DFT results

r²SCAN+rVV10//rev-vdW-DF2 gives solid W(iPr-amd)(C5Me5)(NtBu) (orthorhombic molecular crystal, Pnma (No. 62), Z = 4) (remark: the same calculation in rev-vdW-DF2 missed its lab check on differences between like compounds) an energy of sublimation in the static-lattice approximation of 134.1 kJ mol⁻¹ and a subl. enthalpy (298 K, ΔE_static − 2RT approximation) of 129.1 kJ mol⁻¹.
DFT (PBEsol) gives the Fe_Mo defect in MoSi₂ (molybdenum disilicide) (I4/mmm) an on-site magnetic moment of the Fe point defect, component along the net moment of the supercell of 1.15 μB.
HSE06 on r²SCAN geometries gives a Zn atom (bonded to 4 O; 3.26 Å from the defect) at an O vacancy holding one H (charge +1; as H on metal; the missing O was bonded to 1 Ga and 2 Zn; nearest metals Ga at 1.8 Å, Zn at 2.0 Å, Zn at 2.5 Å, Zn at 3.5 Å and Zn at 3.7 Å) in In-Ga-Zn oxide (amorphous, 1:1:2 metal atomic ratio) (remark: such values missed their lab check; a learned potential made the glass) a zinc-67 quadrupolar coupling C_Q of 14.7 MHz.
r²SCAN+rVV10 gives a 2-atom W cluster on Ti(0001) (lowest form found, unreacted with the surface) (remark: this method missed its lab check; the slab's magnetism may be an artefact) an E_b = [n E_adatom/slab − E_cluster/slab − (n − 1) E_slab]/n of 0.54 eV, a reaction energy for cluster(N) → cluster(N−1) + isolated adatom, all adsorbed of 1.09 eV, an energy per metal atom referenced to the bulk phase of the metal of 2.33 eV and an E_b/n relative to isolated gas-phase atoms (positive = bound) of 6.03 eV.
DFT (PBEsol) gives disorder due to antisite defects in NiAl (nickel monoaluminide) (Pm3̄m) (long-range atomic order 0.00, ordered limit 1, random limit 0) (remark: the lattice partly rebuilt itself on relaxing; a cell changed shape, which a film might not allow) an rms displacement u_rms of atoms from their lattice sites of 0.69 Å and a largest principal strain against the perfect crystal at equal volume (in any cell, uncertain by up to 2 points) of 10.8 %.
RPBE//r²SCAN+rVV10 gives H2O adsorbed on a full inhibitor layer of acetic acid (bound by AcOH → C2H3O2* + ½ H2; 6.7 per nm²) on bare copper(111) (simulation cell cross-section 1.48 nm²) (remark: r2SCAN+rVV10 missed its lab check on layers' densities and losses; includes a rearrangement of the surface) a molecular adsorption energy, E(surface + molecule) − E(surface) − E(molecule) of 0.70 eV.
r2SCAN meta-GGA gives an O atom (bonded to 3 In; 2.68 Å from the defect) at interstitial H (charge -1; as H on metal; nearest metals Ga at 1.7 Å, In at 2.0 Å, In at 2.4 Å, In at 3.2 Å and Ga at 3.4 Å) in reduced-density amorphous InGaZnO₄ (ρ = 4.75 g cm⁻³) (remark: not checked against measurements; a learned potential made the glass; usually not the lowest form at this charge; without the cell's charged background, about 0.2 eV higher per unit of positive charge; with the core hole its sign may differ) an initial-state O 1s binding energy relative to the average for oxygen in the defect-free film of -0.70 eV and an O 1s binding energy shift in the initial-state approximation, relative to the same atom without the defect of -0.39 eV.
HSE06 ΔSCF on r²SCAN+rVV10 geometries gives a C atom (in CO; bonded to O, and to N and Si of the surface) of reacted CO (turned into CH2NO (with NH2 from the slab, on Si)) on Si₃N₄(0001) (β phase, NH₂: 6.0 nm⁻², NH: 6.0 nm⁻²) (0.67 nm⁻² coverage) (remark: not checked against measurements; other products may be lower; less sure, as electrons probably drifted into a level that the hole pulls down) a C 1s core-electron binding energy shift (ΔCEBE) relative to C bound to O in an isolated CO molecule of -5.43 eV.
HSE06 hybrid DFT gives the N_O defect in zincite (zinc oxide) (charge 0, spin 1/2, about Cs symmetry, nucleus: O with 4 Zn at 1.97 to 1.99 Å, 3.21 Å from the atom with the most spin, mean of 4 alike) (remark: its structure isn't quite that of the measured centre) a ¹⁷O principal hyperfine coupling constant (smallest in magnitude) of -0.04 MHz, an intermediate-magnitude principal value of the ¹⁷O hyperfine tensor of 0.14 MHz, a ¹⁷O principal hyperfine coupling constant (largest in magnitude) of -7.68 MHz and a core correction A_1c to the ¹⁷O Fermi-contact hyperfine coupling of 1.98 MHz.
r²SCAN ΔSCF on r²SCAN+rVV10 geometries gives an Al atom (bonded to 2 C and Cl, and to 3 Mo of the surface) of intact adsorbed AlMe2Cl on bare Mo(110) (coverage 0.89 per nm²) (remark: not checked against measurements; at best metastable, as a reacted form is lower) a vacuum-referenced Al 2p3/2 BE shift (adsorbate-free substrate's work function added) from the vapor-phase Me2AlCl value for Al with bonds to 2 C and Cl of -3.02 eV, an initial-state part of the Al 2p3/2 shift (relative to Al bonded to 2 C and Cl in gaseous AlMe2Cl, after adding the adsorbate-free surface's work function) of 0.06 eV and a final-state (screening) part of the Al 2p3/2 shift (relative to Al bonded to 2 C and Cl in gaseous AlMe2Cl, after adding the adsorbate-free surface's work function) of -3.08 eV.
r²SCAN+rVV10 predicts that the reaction Mo(NtBu)2(NMe2)2 → Mo(NtBu)2(NMe2)* + NMe2* (Mo(NtBu)2(NMe2)2 = bis(tert-butylimido)bis(dimethylamido)molybdenum) at a full inhibitor layer of bis(dimethylamino)dimethylsilane (bound by SiMe2(NMe2)2 → SiC4H12N* + C2H6N*; 1.1 per nm²), less one molecule per cell, on bare TiN(100) slab (simulation cell cross-section 1.78 nm²) (remark: not checked against measurements; an unconfirmed saddle) has a saddle-point energy relative to the isolated reactants of -1.90 eV, an activation energy from the adsorbed state of 1.70 eV and a change in transition-state energy on inhibition, inhibited minus uninhibited, most favourable site on each surface of 1.12 eV.
ωB97M-V//r²SCAN+rVV10 gives the reaction C2H3O2* + H2 → AcOH + H* at a full inhibitor layer of acetic acid (bound by AcOH + OH* → C2H3O2* + H2O; 5.4 per nm²) on amorphous Al₂O₃ film surface with an areal OH density of 7.2/nm² (simulation cell cross-section 1.11 nm²) (remark: r2SCAN+rVV10 missed its lab check on layers' densities and losses; one patch of a glass that a learned potential made; the reference surface relaxed to a lower form; the slab has a lower form) an activation energy from the adsorbed state of 1.54 eV, a saddle-point energy relative to the isolated reactants of 1.43 eV, an adsorbed-product state energy with respect to the isolated reactants of 1.27 eV, a net reaction energy with reactants and products at infinite separation of 1.89 eV and an energy cost of desorbing the volatile by-product of 0.61 eV.